* CaFeV$_3$O$_{10}$ in P-1, #2: PBE+U length of lattice vector a 6.144 Å, b lattice parameter 7.330 Å, c-axis length 9.335 Å